Calculations on Ti at the coincidence interface of Rh(111) with bcc Ta(110) (areal solute density 1/0.75 nm⁻², commensurate 6:5 surface cells, θ = 19.5°, ε(Ta) = -0.4%, -2.4%) with RPBE (remark: not checked against measurements; an idealized interface, with no sites tried inside the Ta) yield a segregation energy from a substitutional site in bulk Rh (negative if bound) (most stable site) of 0.04 eV. Calculations on P at the Rh/SiO$_{2}$ coincidence phase boundary, (111) plane of Rh against the O-terminated (0001) plane of α-quartz SiO$_{2}$ (substitutional on Rh (0.4 Å from the interface plane, one solute per 0.81 nm²), 13:4 commensurate cells, misorientation 13.9°, SiO$_{2}$ strains -1.5% and -1.5%) with r²SCAN (remark: not checked against measurements; an idealized interface, with no sites tried inside the SiO2; a lower, rearranged form isn't counted; may depend strongly on the coverage) yield a segregation energy from a substitutional site in bulk Rh (negative if bound) of -1.42 eV.